Relaxed structures from a DFT study of Cr on Si's site at the 90° Shockley partial in Si (Fd-3m)

They can include metastable forms and reference structures, such as a clean host or a free molecule. Learned potentials proposed many of the starting structures, and made any amorphous part.

The defect in the dipole's cell (CrSi575, charge +1, net moment 3 μB), relaxed in r2SCAN:
576
Lattice="18.8602 -18.9094 0.0129 21.0645 18.9094 -0.0214 0 0 15.3992" pbc="T T T"
Si 19.637 -16.149 0.032
Si 21.829 -15.348 0.028
Si 15.06 -12.999 0.024
Si 21.737 -12.989 0.018
Si 17.285 -12.206 0.024
Si 23.925 -12.158 0.012
Si 10.549 -9.868 0.022
Si 17.258 -9.838 0.016
Si 23.902 -9.815 0.004
Si 19.485 -9.054 0.011
Si 19.519 -6.691 0.008
Si 8.259 -5.886 0.015
Si 15.069 -5.897 0.006
Si 21.749 -5.902 0.001
Si 28.351 -5.908 0
Si 34.782 -3.619 0.013
Si 8.184 -3.513 0.005
Si 15.169 -3.53 0.003
Si 21.859 -3.542 -0.001
Si 3.678 -2.76 0.031
Si 17.443 -2.756 0
Si 17.744 -0.406 0.008
Si 36.631 -0.433 0.031
Si 34.368 0.358 0.046
Si 20.265 2.746 -0.001
Si 33.99 2.712 0.034
Si 7.34 2.79 0.006
Si 13.745 2.895 0.013
Si 29.345 3.409 0.034
Si 22.516 3.539 -0.003
Si 36.214 3.543 0.017
Si 15.954 3.607 0.001
Si 29.367 5.812 0.019
Si 16.014 5.944 0.004
Si 22.621 5.899 -0.001
Si 31.608 6.638 0.012
Si 18.226 6.709 -0.001
Si 24.866 6.672 0.002
Si 24.895 9.04 0.004
Si 18.247 9.057 0.005
Si 13.843 9.839 0.019
Si 20.456 9.846 0
Si 27.13 9.822 0.016
Si 13.809 12.176 0.048
Si 20.421 12.203 0.005
Si 27.104 12.199 0.007
Si 16.007 12.952 0.002
Si 22.631 12.99 0.003
Si 22.532 15.35 0.008
Si 18.09 16.126 0.016
Si 30.569 -2.631 0.06
Si 3.344 -0.401 0.095
Si 1.078 0.397 0.051
Si 7.628 0.427 0.08
Si 13.348 0.613 0.26
Cr 31.566 -0.364 0.49
Si 11.134 0.616 1.256
Si 11.719 -3.426 1.809
Si 23.339 0.383 1.844
Si 10.578 2.868 1.76
Si 18.42 -12.987 1.946
Si 25.026 -12.955 1.923
Si 20.629 -12.198 1.94
Si 13.894 -9.859 1.936
Si 20.597 -9.84 1.933
Si 27.192 -9.808 1.899
Si 16.133 -9.06 1.943
Si 29.411 -9.074 1.915
Si 9.431 -9.045 1.948
Si 22.807 -9.042 1.93
Si 16.167 -6.684 1.941
Si 22.838 -6.692 1.924
Si 29.408 -6.748 1.915
Si 9.435 -6.64 1.935
Si 18.415 -5.906 1.934
Si 25.055 -5.91 1.913
Si 11.686 -5.826 1.873
Si 25.152 -3.561 1.91
Si 18.522 -3.541 1.935
Si 20.774 -2.752 1.919
Si 27.372 -2.798 1.925
Si 14.056 -2.702 1.907
Si 27.753 -0.463 1.851
Si 21.061 -0.401 1.901
Si 37.692 0.406 1.942
Si 23.631 2.734 1.906
Si 4.075 2.762 1.942
Si 16.968 2.756 1.93
Si 19.195 3.544 1.924
Si 25.927 3.478 1.901
Si 6.229 3.611 1.909
Si 12.712 3.731 1.917
Si 32.726 5.804 1.937
Si 19.298 5.9 1.924
Si 25.994 5.857 1.913
Si 12.734 6.039 1.925
Si 14.948 6.744 1.928
Si 21.523 6.694 1.922
Si 8.346 6.776 1.859
Si 28.269 9.019 1.937
Si 14.949 9.074 1.937
Si 21.556 9.055 1.926
Si 17.151 9.848 1.928
Si 23.782 9.841 1.926
Si 17.113 12.192 1.933
Si 23.756 12.207 1.93
Si 19.308 12.985 1.932
Si 25.979 13.004 1.931
Si 19.206 15.337 1.937
Si 21.394 16.142 1.93
Si 21.07 18.5 1.939
Si 16.316 -16.142 1.958
Si 18.521 -15.345 1.956
Si 13.899 -12.251 1.95
Si 31.581 -5.914 1.981
Si 31.532 -3.551 2.005
Si 4.832 -3.538 1.958
Si 33.763 -2.872 1.985
Si 7.056 -2.708 1.963
Si 33.426 -0.574 2.035
Si 14.528 -0.373 2.006
Si 4.475 0.414 2.013
Si 16.747 0.401 1.954
Si 30.437 2.558 1.98
Si 32.741 3.391 1.953
Si 28.255 6.617 1.954
Si 6.788 -0.342 2.114
Si 30.028 0.174 2.321
Si 11.231 -0.342 3.464
Si 26.579 0.345 3.717
Si 9.469 3.684 3.695
Si 26.092 -9.067 3.832
Si 26.097 -6.739 3.839
Si 12.792 -6.632 3.828
Si 28.313 -6.033 3.841
Si 21.75 -5.902 3.847
Si 28.337 -3.727 3.844
Si 21.857 -3.546 3.84
Si 24.086 -2.76 3.828
Si 10.658 -2.649 3.756
Si 24.34 -0.409 3.791
Si 20.276 2.747 3.844
Si 13.685 2.783 3.823
Si 22.528 3.536 3.829
Si 15.901 3.555 3.85
Si 22.631 5.901 3.839
Si 9.45 6.01 3.761
Si 18.208 6.687 3.847
Si 24.878 6.677 3.833
Si 11.643 6.779 3.845
Si 18.237 9.038 3.848
Si 11.637 9.101 3.847
Si 24.912 9.054 3.843
Si 19.643 -16.145 3.883
Si 21.832 -15.343 3.878
Si 15.074 -12.994 3.871
Si 21.732 -12.991 3.866
Si 17.296 -12.204 3.87
Si 23.927 -12.194 3.857
Si 10.547 -9.873 3.868
Si 17.266 -9.84 3.863
Si 23.891 -9.85 3.852
Si 19.491 -9.056 3.858
Si 12.775 -9.032 3.852
Si 19.525 -6.695 3.853
Si 15.053 -5.87 3.864
Si 8.322 -5.806 3.868
Si 34.825 -3.631 3.912
Si 15.127 -3.492 3.868
Si 8.309 -3.39 3.86
Si 3.654 -2.767 3.873
Si 17.421 -2.743 3.86
Si 3.326 -0.407 3.882
Si 17.725 -0.392 3.912
Si 36.669 -0.412 3.877
Si 1.09 0.404 3.867
Si 13.43 0.425 3.899
Si 19.997 0.395 3.855
Si 34.422 0.399 3.875
Si 27.01 2.676 3.851
Si 34.009 2.738 3.865
Si 7.294 2.893 3.86
Si 29.355 3.367 3.931
Si 36.229 3.553 3.86
Si 29.369 5.786 3.895
Si 15.992 5.908 3.851
Si 31.608 6.632 3.862
Si 13.848 9.847 3.856
Si 20.446 9.835 3.851
Si 27.151 9.854 3.852
Si 13.825 12.181 3.87
Si 20.413 12.191 3.856
Si 27.147 12.248 3.85
Si 16.026 12.944 3.877
Si 22.621 12.982 3.853
Si 22.516 15.34 3.854
Si 18.117 16.14 3.869
Si 30.469 -2.851 4.005
Si 7.697 0.602 4.13
Si 29.917 -0.612 4.57
Si 9.903 0.606 5.127
Si 27.695 -0.611 5.517
Si 10.444 2.85 5.627
Si 11.708 -3.435 5.741
Si 27.3 -2.894 5.748
Si 23.313 0.399 5.731
Si 12.658 3.585 5.749
Si 8.357 6.748 5.711
Si 16.309 -16.147 5.814
Si 18.516 -15.351 5.81
Si 18.416 -12.992 5.8
Si 25.021 -12.945 5.796
Si 13.942 -12.202 5.795
Si 20.625 -12.205 5.794
Si 13.915 -9.827 5.777
Si 20.588 -9.849 5.786
Si 27.194 -9.828 5.753
Si 22.797 -9.059 5.776
Si 29.401 -9.063 5.785
Si 9.428 -9.049 5.792
Si 16.151 -9.045 5.785
Si 16.181 -6.678 5.778
Si 22.818 -6.712 5.774
Si 29.4 -6.741 5.788
Si 9.433 -6.648 5.79
Si 31.606 -5.997 5.826
Si 18.425 -5.904 5.777
Si 25.029 -5.943 5.764
Si 11.68 -5.832 5.766
Si 4.815 -3.554 5.79
Si 25.092 -3.607 5.763
Si 18.534 -3.544 5.772
Si 20.784 -2.751 5.765
Si 33.715 -2.799 5.805
Si 7.025 -2.709 5.777
Si 14.017 -2.695 5.816
Si 21.072 -0.402 5.767
Si 33.457 -0.433 5.806
Si 4.309 0.406 5.837
Si 16.59 0.407 5.837
Si 37.753 0.409 5.788
Si 23.608 2.749 5.76
Si 4.076 2.771 5.792
Si 16.955 2.751 5.776
Si 19.19 3.537 5.766
Si 25.884 3.518 5.75
Si 32.862 3.518 5.809
Si 6.235 3.628 5.804
Si 12.702 5.931 5.755
Si 19.296 5.897 5.77
Si 25.976 5.885 5.765
Si 32.785 5.888 5.787
Si 28.234 6.647 5.786
Si 14.912 6.704 5.771
Si 21.524 6.684 5.765
Si 14.931 9.048 5.778
Si 21.556 9.046 5.772
Si 28.261 9.038 5.778
Si 17.146 9.809 5.778
Si 23.781 9.83 5.77
Si 17.124 12.148 5.785
Si 23.751 12.196 5.773
Si 19.31 12.98 5.783
Si 25.972 12.991 5.773
Si 19.221 15.337 5.79
Si 21.41 16.142 5.787
Si 21.135 18.508 5.792
Si 31.583 -3.676 5.871
Si 6.52 -0.375 5.891
Si 14.267 -0.334 5.943
Si 30.644 2.671 5.873
Si 31.266 0.373 6.178
Si 9.808 -0.375 7.315
Si 26.732 0.337 7.496
Si 10.406 -2.682 7.6
Si 24.428 -0.409 7.614
Si 27.017 2.694 7.646
Si 9.463 3.673 7.587
Si 9.44 5.996 7.638
Si 19.643 -16.149 7.737
Si 21.832 -15.348 7.731
Si 15.07 -12.993 7.726
Si 21.737 -12.99 7.719
Si 17.292 -12.201 7.725
Si 23.923 -12.162 7.713
Si 10.548 -9.863 7.721
Si 17.261 -9.835 7.716
Si 23.898 -9.82 7.705
Si 12.783 -9.051 7.703
Si 19.487 -9.052 7.711
Si 26.106 -9.039 7.678
Si 12.814 -6.666 7.678
Si 19.518 -6.69 7.708
Si 26.127 -6.699 7.688
Si 8.258 -5.885 7.714
Si 15.07 -5.895 7.705
Si 21.746 -5.902 7.699
Si 28.34 -5.933 7.707
Si 28.383 -3.588 7.708
Si 34.811 -3.637 7.704
Si 8.182 -3.512 7.705
Si 15.168 -3.528 7.702
Si 21.85 -3.542 7.697
Si 3.681 -2.762 7.734
Si 17.443 -2.755 7.698
Si 24.083 -2.754 7.681
Si 17.744 -0.405 7.703
Si 36.728 -0.413 7.716
Si 19.985 0.397 7.677
Si 34.519 0.371 7.703
Si 20.263 2.747 7.694
Si 34.017 2.708 7.739
Si 7.337 2.788 7.706
Si 13.745 2.895 7.711
Si 29.327 3.437 7.716
Si 22.513 3.54 7.686
Si 15.953 3.609 7.698
Si 36.227 3.552 7.726
Si 29.358 5.832 7.707
Si 16.013 5.946 7.698
Si 22.619 5.899 7.694
Si 31.605 6.646 7.706
Si 11.646 6.738 7.676
Si 18.228 6.705 7.699
Si 24.863 6.673 7.692
Si 24.893 9.041 7.699
Si 11.643 9.06 7.68
Si 18.249 9.05 7.706
Si 13.851 9.82 7.712
Si 20.458 9.843 7.7
Si 27.128 9.823 7.705
Si 13.829 12.149 7.738
Si 20.424 12.199 7.707
Si 27.103 12.2 7.702
Si 16.023 12.936 7.697
Si 22.634 12.988 7.704
Si 22.537 15.347 7.712
Si 18.108 16.131 7.71
Si 30.599 -2.859 7.828
Si 3.354 -0.402 7.807
Si 1.095 0.399 7.774
Si 7.622 0.425 7.781
Si 13.35 0.612 7.959
Si 31.147 -0.619 8.339
Si 11.135 0.615 8.955
Si 33.315 -0.613 9.444
Si 11.719 -3.424 9.508
Si 27.563 -0.427 9.523
Si 23.309 0.391 9.546
Si 10.579 2.866 9.459
Si 18.418 -12.989 9.648
Si 25.022 -12.962 9.624
Si 13.892 -12.255 9.647
Si 20.627 -12.2 9.642
Si 13.89 -9.862 9.635
Si 20.595 -9.842 9.633
Si 27.184 -9.823 9.6
Si 16.13 -9.063 9.642
Si 29.404 -9.101 9.615
Si 9.429 -9.041 9.646
Si 22.803 -9.044 9.63
Si 29.397 -6.783 9.616
Si 16.165 -6.685 9.641
Si 22.831 -6.693 9.624
Si 9.435 -6.637 9.634
Si 18.412 -5.907 9.634
Si 25.046 -5.912 9.612
Si 11.686 -5.824 9.572
Si 25.134 -3.559 9.609
Si 18.517 -3.542 9.634
Si 33.746 -2.903 9.643
Si 20.767 -2.752 9.619
Si 27.349 -2.788 9.629
Si 14.057 -2.7 9.607
Si 21.042 -0.4 9.602
Si 23.616 2.74 9.603
Si 4.075 2.758 9.646
Si 16.969 2.759 9.629
Si 32.723 3.384 9.642
Si 19.197 3.543 9.625
Si 25.905 3.494 9.592
Si 6.227 3.605 9.61
Si 12.713 3.729 9.617
Si 32.715 5.801 9.629
Si 19.299 5.899 9.626
Si 25.984 5.87 9.61
Si 12.735 6.036 9.625
Si 28.242 6.639 9.641
Si 14.95 6.738 9.628
Si 21.524 6.691 9.622
Si 8.341 6.764 9.559
Si 28.264 9.034 9.631
Si 14.953 9.066 9.638
Si 21.557 9.052 9.628
Si 17.154 9.843 9.629
Si 23.782 9.838 9.626
Si 17.117 12.186 9.635
Si 23.756 12.204 9.632
Si 19.31 12.984 9.632
Si 25.98 13.001 9.632
Si 19.207 15.336 9.636
Si 21.396 16.139 9.635
Si 16.319 -16.148 9.664
Si 18.523 -15.348 9.661
Si 31.594 -6.03 9.697
Si 31.576 -3.713 9.748
Si 4.832 -3.541 9.661
Si 7.056 -2.71 9.665
Si 14.533 -0.371 9.706
Si 4.474 0.41 9.726
Si 16.753 0.403 9.654
Si 37.694 0.4 9.669
Si 30.367 2.656 9.7
Si 21.071 18.497 9.662
Si 6.787 -0.344 9.82
Si 29.749 0.354 9.895
Si 11.234 -0.342 11.164
Si 26.504 0.375 11.437
Si 9.47 3.681 11.395
Si 26.087 -9.073 11.531
Si 26.088 -6.746 11.536
Si 12.791 -6.632 11.528
Si 28.303 -6.046 11.534
Si 21.744 -5.906 11.548
Si 28.323 -3.74 11.534
Si 21.847 -3.55 11.54
Si 24.072 -2.759 11.53
Si 10.659 -2.649 11.457
Si 24.289 -0.404 11.504
Si 36.533 -0.425 11.542
Si 34.204 0.331 11.479
Si 20.276 2.746 11.548
Si 33.967 2.7 11.55
Si 13.687 2.783 11.524
Si 22.527 3.536 11.536
Si 22.631 5.9 11.543
Si 9.449 6.006 11.461
Si 18.209 6.687 11.549
Si 24.878 6.678 11.539
Si 11.643 6.771 11.546
Si 11.637 9.091 11.549
Si 24.912 9.054 11.546
Si 19.641 -16.149 11.586
Si 21.83 -15.347 11.58
Si 15.055 -13.015 11.568
Si 21.729 -12.995 11.567
Si 17.281 -12.218 11.569
Si 23.924 -12.198 11.558
Si 10.545 -9.871 11.567
Si 17.258 -9.851 11.562
Si 23.887 -9.854 11.552
Si 19.484 -9.063 11.558
Si 12.773 -9.032 11.551
Si 19.519 -6.701 11.553
Si 15.053 -5.87 11.564
Si 8.322 -5.807 11.569
Si 34.807 -3.618 11.594
Si 15.128 -3.492 11.568
Si 8.31 -3.391 11.561
Si 3.652 -2.771 11.578
Si 17.421 -2.742 11.562
Si 3.319 -0.412 11.596
Si 17.727 -0.392 11.617
Si 1.077 0.399 11.587
Si 13.433 0.426 11.599
Si 20.001 0.394 11.567
Si 26.971 2.704 11.551
Si 7.295 2.89 11.561
Si 29.293 3.45 11.631
Si 36.198 3.525 11.553
Si 15.904 3.555 11.551
Si 29.344 5.838 11.594
Si 15.993 5.908 11.554
Si 31.601 6.634 11.559
Si 18.236 9.039 11.553
Si 13.855 9.817 11.57
Si 20.446 9.834 11.553
Si 27.151 9.854 11.555
Si 13.835 12.14 11.598
Si 20.411 12.192 11.558
Si 27.148 12.247 11.552
Si 16.018 12.95 11.568
Si 22.62 12.98 11.556
Si 22.512 15.338 11.559
Si 18.1 16.143 11.559
Si 30.471 -2.905 11.669
Si 7.702 0.601 11.831
Si 29.86 -0.656 12.02
Si 9.907 0.605 12.828
Si 27.698 -0.619 13.166
Si 10.446 2.851 13.328
Si 11.709 -3.435 13.442
Si 27.298 -2.898 13.44
Si 8.356 6.748 13.41
Si 16.286 -16.159 13.506
Si 18.5 -15.362 13.507
Si 18.405 -13.001 13.498
Si 25.021 -12.945 13.496
Si 13.926 -12.218 13.491
Si 20.617 -12.212 13.493
Si 20.584 -9.854 13.486
Si 13.907 -9.837 13.475
Si 27.192 -9.828 13.452
Si 9.429 -9.051 13.494
Si 16.144 -9.053 13.484
Si 22.793 -9.062 13.476
Si 29.399 -9.065 13.482
Si 16.178 -6.683 13.478
Si 22.816 -6.715 13.474
Si 29.393 -6.743 13.484
Si 9.434 -6.649 13.491
Si 31.594 -5.991 13.525
Si 18.423 -5.907 13.477
Si 25.026 -5.943 13.462
Si 11.68 -5.833 13.466
Si 4.816 -3.556 13.491
Si 25.089 -3.608 13.457
Si 18.533 -3.547 13.474
Si 20.784 -2.753 13.47
Si 33.681 -2.817 13.495
Si 7.026 -2.711 13.478
Si 14.017 -2.695 13.517
Si 33.313 -0.473 13.522
Si 21.077 -0.403 13.484
Si 4.316 0.406 13.537
Si 16.591 0.407 13.541
Si 23.323 0.397 13.466
Si 37.636 0.386 13.47
Si 23.607 2.748 13.471
Si 30.576 2.687 13.524
Si 4.078 2.771 13.492
Si 16.956 2.751 13.479
Si 19.192 3.537 13.47
Si 25.881 3.518 13.472
Si 32.828 3.487 13.495
Si 6.236 3.628 13.504
Si 12.659 3.585 13.451
Si 12.702 5.931 13.458
Si 19.297 5.897 13.473
Si 25.975 5.886 13.475
Si 32.766 5.868 13.484
Si 14.914 6.7 13.479
Si 21.525 6.684 13.469
Si 28.231 6.656 13.507
Si 14.932 9.041 13.495
Si 21.556 9.046 13.474
Si 28.259 9.043 13.488
Si 17.141 9.82 13.479
Si 23.782 9.829 13.473
Si 17.111 12.164 13.485
Si 23.751 12.195 13.475
Si 19.301 12.985 13.482
Si 25.973 12.988 13.476
Si 19.202 15.343 13.486
Si 21.396 16.144 13.487
Si 21.064 18.502 13.489
Si 31.535 -3.667 13.592
Si 6.525 -0.377 13.592
Si 14.267 -0.334 13.645
Si 31.049 0.354 13.66
Si 9.811 -0.375 15.014
Si 26.841 0.309 15.225
Si 10.407 -2.683 15.3
Si 24.495 -0.416 15.328
Si 9.465 3.676 15.287
Si 9.44 6 15.338
Si 12.783 -9.054 15.402
Si 26.111 -9.028 15.376
Si 12.814 -6.668 15.377
Si 26.137 -6.686 15.385
Si 28.421 -3.559 15.392
Si 24.097 -2.755 15.385
Si 19.985 0.395 15.386
Si 27.039 2.675 15.353
Si 11.645 6.744 15.377
Si 11.64 9.067 15.382
